Calculated properties

MACE-MPA-0+D3(BJ) (machine-learned potential) run on In6P3As2Sb (space group P1) finished: softest optical mode frequency at q = 0 (negative if unstable) = 38.70 cm^-1
PBE+D3(BJ) run on W2MoVS8 (space group Pmm2), -1% (010) biaxial strain finished: average volume per atom = 16.8 Å³ per atom
WC run on HfTi2C3 (space group P-3m1) finished: E_f = -0.97 eV/atom
PBEsol run on LaYAl2O6 (space group I-42m), -0.8% [100] uniaxial strain finished: c-axis lattice parameter = 7.565 Å, mass density = 6.031 g/cm³, average nearest-neighbor distance = 1.993 Å, distance from yttrium to the closest atom in its first coordination shell = 2.327 Å, longest Y–neighbour distance in the first coordination sphere = 2.634 Å, mean strain normal to the load axis = 0.182 %
LDA run on CuH (space group P63mc), +2% (10-10) biaxial strain finished: calculated minimum direct energy gap = 1.413 eV
LDA run on In2PAs (space group Cm), +0.8% (001) biaxial strain finished: average volume per atom = 26.5 Å³ per atom
PBE+D3(BJ) run on ZnSiN2 (space group P3m1) finished: average volume per atom = 10.5 Å³ per atom
PBEsol run on Mg3Zn5O8 (space group P3m1), +3% shear strain between [11-20] and [0001] finished: m_h* (harmonic average over directions) = 0.906 m_e, total energy per atom referenced to zero strain = 1.356 meV atom⁻¹, shearing stress = 1.223 GPa
HSE06@PBE run on BaZrO2Cl2 (space group P4mm), at 4 GPa finished: calculated energy gap = 3.86 eV
HSE06 run on ScCuCr2S4 (space group P4/mmm) finished: calculated energy gap = 0.58 eV
PBE run on CaH4ZnO4, freestanding sheet, both in-plane lattice constants changed by -1% finished: thickness between the outermost atoms = 4.158 Å, distance from hydrogen to the closest atom in its first coordination shell = 0.967 Å, longest H–neighbour distance in the first coordination sphere = 0.969 Å
PBEsol run on Ga3NPAs (space group Imm2) finished: softest optical mode frequency at q = 0 (negative if unstable) = 72.08 cm^-1
HSE06@PBE run on SrI2 (space group Fm-3m), -1.5% (001) biaxial strain finished: calculated minimum direct energy gap = 3.935 eV
revPBE run on Ta2TiN3 (space group P-6) finished: calculated energy gap = 0.00 eV
PBEsol run on Cu4In3GaO8 (space group P-3m1), +0.75% (0001) biaxial strain (remark: doubtful) finished: m_h* (harmonic average over directions) = 2.696 m_e
PBEsol run on Co2CuAl2 (space group R3m) finished: direction-averaged ρλ = 9.332 10⁻¹⁶ Ω m², basal-plane ρλ = 8.398 10⁻¹⁶ Ω m², out-of-plane (c-axis) ρλ product = 12.01 10⁻¹⁶ Ω m²
PBEsol run on TiHfCN (space group R-3m), -1% [11-20] uniaxial strain finished: electronic DOS in a window of about ±0.2 eV centered on the Fermi energy = 0.310 states/eV per atom, total energy per atom referenced to zero strain = 1.539 meV atom⁻¹, σ (uniaxial, tension positive) = -4.648 GPa
PBE0 run on CdF2 (space group P42/mnm), in the HgF2 lattice finished: calculated energy gap = 5.24 eV [experiment: unstrained CdF2 (cubic fluorite, Fm-3m): band gap 8.0 eV]
HSE06@PBE run on MoSeTe, freestanding sheet, both in-plane lattice constants changed by +1.2% finished: EA = 3.65 eV
PET-OMAD-S (machine-learned potential) run on MgNi4S6 (space group R-3), -1.5% [0001] uniaxial strain finished: average volume per atom = 14.2 Å³ per atom
SCAN run on GeSi4C5 (space group R3m) finished: m_h* (harmonic average over directions) = 0.490 m_e
PBEsol run on InGaAl2O6 (space group Cm), -0.75% biaxial strain in the (010) plane finished: conduction-band effective mass = 0.30 m_e
MACE-MPA-0 (machine-learned potential) run on FeCo2Ni2 (space group I4/mmm) finished: average volume per atom = 11.1 Å³ per atom
PBEsol run on Rb2CsScF6 (space group I4/m), (110)-plane biaxial strain: +2.4%, cell clamped out of plane finished: conduction-band effective mass = 0.52 m_e
PBE0@PBE run on orthorhombic ZnGeN2, (001)-plane biaxial strain: +1%, cell clamped out of plane finished: calculated energy gap = 3.50 eV [experiment: unstrained ZnGeN2 (Pna21): band gap 3.3 eV (approximate value)]
PBE+D3(BJ) run on WSnS4 (space group P-6m2) (remark: doubtful: the gap is so narrow that the bands may be crossed or inverted) finished: calculated minimum direct energy gap = 1.249 eV
LAK run on CoNiAl2 (space group P4/mmm) finished: electronic DOS in a window of about ±0.2 eV centered on the Fermi energy = 0.520 states/eV per atom, ⟨v_F⟩ = 3.908 10⁵ m/s
PBE run on LaNbO4 (space group Pmc21), in the YNbO4 lattice finished: average nearest-neighbor distance = 2.048 Å, average distance from the La site to its 7 nearest neighbors = 2.349 Å
LDA run on In2AlP2As (space group Cm), +1% [010] uniaxial strain finished: total energy per atom referenced to zero strain = 0.723 meV atom⁻¹, σ (uniaxial, tension positive) = 0.953 GPa
r²SCAN run on MnCl2, freestanding sheet, in the CoCl2 lattice finished: net spin moment = 1.67 μB per atom
r²SCAN run on Ti2TaNbRu4 (space group P4/mmm), +2.4% biaxial strain in the (001) plane finished: calculated energy gap = 0.00 eV
SevenNet-0 (machine-learned potential) run on RuNiSi4 (space group P4/mmm) (remark: without LO-TO splitting) finished: maximum zone-center phonon frequency (no LO-TO splitting) = 305 cm^-1